With HISS+SOC, we obtain for the (110) surface of Ca2CuLa (#99) (7.6 Å thick film) a work function of 2.9 eV. Calculations on Ag2InY5 (#140) with DFT-r2SCAN yield a lattice constant a of 8.036 Å and a lattice constant c of 13.50 Å. Calculations on GeN4SnZn2 (#7) with PET-OMat-S+D3(BJ) (machine-learned potential) yield a shear modulus (Hill average) of 79.08 GPa, a Young's modulus (Hill average) of 202.6 GPa, a highest zone-centre vibration of the computed cell of 703.2 cm⁻¹, an energy of mixing from ZnGeN2 and ZnSnN2 in the Pna21 structure of 3.388 meV/atom, a Poisson's ratio (Hill average) of 0.281 and a longitudinal speed of sound in a polycrystal of 6.433 km/s. With SOGGA, we obtain for indium(I) selenide (In2Se) (#12) a calculated band gap of 0.0 eV. Calculations on NaLiCuAs (Ama2) with PBEsol+U yield a calculated band gap of 0.6 eV. With GW (G0W0@r2SCAN), we obtain for the neutral Si vacancy in MnNa2Se4Si (#81) (32-site supercell) a calculated widest gap near the Fermi level of 1.707 eV. With DFT-PBEsol, we obtain for CdO6Sr4Zn (#12) a mean distance from Zn to its 4 nearest neighbours of 2.014 Å and a mean distance from Cd to its 4 nearest neighbours of 2.164 Å. With DFT-r2SCAN, we obtain for Ce3YRh4P4 (C2) a mean distance from Y to its 12 nearest neighbours of 3.073 Å and a mean distance from Ce to its 12 nearest neighbours of 3.079 Å. With DFT-HSE06, we obtain for Al5As4Sb (#12) a calculated band gap of 0.0 eV. Calculations on Al5GaN5P (#146) with DFT-HSE06 yield a calculated widest gap near the Fermi level of 3.297 eV and a calculated gap between filled and empty levels of 3.297 eV. Calculations on a substitutional S impurity at the O site (next to 3 Cd and 1 Zn) in Cd2O3Zn (#44) (dopant: S, 16.7%) with DFT-HSE06 yield a calculated widest gap near the Fermi level of 1.244 eV and a calculated gap between filled and empty levels of 1.244 eV. With GAM, we obtain for CoMoRhTa (#69) an energy of formation of 0.0 eV per atom.